DFT results

ZnO(10-10)/Ta interface by r2SCAN => interfacial energy -0.74 J m-2
Ga0.8Zr0.2O1.6/SiGe3 gate stack by dielectric-dependent PBE0 (remark: a learned potential made the glass; this method failed its lab check) => computed energy gap of the insulator 5.125 eV
CdSe(0001)/NbSn2 interface by r2SCAN => interfacial energy 0.36 J m-2
P3_121 GaPO4(0001) grown on P6_3/mmc BaAgSb(0001) by r2SCAN+rVV10 => work per unit area to separate the interface into two free surfaces 2.28 J m-2, shortest film–substrate distance 2.56 Å, interface dipole 4.58 eV